Simulation summary

crystal	symmetry	case	method	remark	result
Al₇P₃AsSb₃	Imm2	-	OFR2	-	electronic DOS in a window of about ±0.4 eV centered on the Fermi energy 0.344 states/eV per atom
Al₆Cu₃Ag	P3m1	-	mBEEF	-	formation energy per atom -0.18 eV atom⁻¹
orthorhombic BeSiN2	Pna21	-	hybrid DFT (HSE06)	-	calculated electronic band gap 6.51 eV
FeOsSrSe₆	P3̄1m	-	hybrid DFT (HSE06)	not the ground state	calculated electronic band gap 0.00 eV
PdCaP	P6₃/mmc	under biaxial strain of -1% in the (101̄0) plane	vdW-DF-C09	-	calculated electronic band gap 0.00 eV
Sn₂WS₄Se₂	P3m1	-	BEEF-vdW	-	cell volume per atom 24.7 A^3/atom
KNaAl2Ge2	P4mm	-	DFT-PBEsol	-	elastic modulus C44 14.84 GPa; Poisson's ratio from the Hill-averaged bulk and shear moduli 0.347
C₁₂H₁₀Cl₂ZnN₂O₄	P1̄	constrained to the C₁₂H₁₀Cl₂HgN₂O₄ lattice	DSH	-	calculated electronic band gap 5.94 eV